First-principles data

When Ca2In3 (#43) is calculated with DFT-r2SCAN (remark: metallic, and in good metals electrons carry most of the heat), the ratio of bulk to shear moduli (K/G) is 1.64, the speed of longitudinal sound waves is 3.82 km s⁻¹, the shear wave velocity is 2.21 km s⁻¹, the average elastic wave velocity v_m is 2.46 km s⁻¹, the Debye temperature θ_D is 240 K and the minimum lattice thermal conductivity is 0.49 W m⁻¹ K⁻¹.
We ran DFT-r2SCAN on CaZn3 (#62) (remark: metallic, and in good metals electrons carry most of the heat) and found that its ratio of bulk to shear moduli (K/G) is 2.04, its speed of longitudinal sound waves is 4.19 km s⁻¹, its shear wave velocity is 2.28 km s⁻¹, its average elastic wave velocity v_m is 2.54 km s⁻¹, its Debye temperature θ_D is 285 K and its minimum lattice thermal conductivity is 0.69 W m⁻¹ K⁻¹.
We ran DFT-r2SCAN on Ca3Pd2Pt7 (#166) (remark: metallic, and in good metals electrons carry most of the heat) and found that its ratio of bulk to shear moduli (K/G) is 2.44, its speed of longitudinal sound waves is 4.34 km s⁻¹, its shear wave velocity is 2.23 km s⁻¹, its average elastic wave velocity v_m is 2.50 km s⁻¹, its Debye temperature θ_D is 282 K and its minimum lattice thermal conductivity is 0.70 W m⁻¹ K⁻¹.
We ran DFT-r2SCAN on Sc2GaSn3 (#141) (remark: metallic, and in good metals electrons carry most of the heat) and found that its ratio of bulk to shear moduli (K/G) is 1.58, its speed of longitudinal sound waves is 4.53 km s⁻¹, its shear wave velocity is 2.65 km s⁻¹, its average elastic wave velocity v_m is 2.94 km s⁻¹, its Debye temperature θ_D is 312 K and its minimum lattice thermal conductivity is 0.70 W m⁻¹ K⁻¹.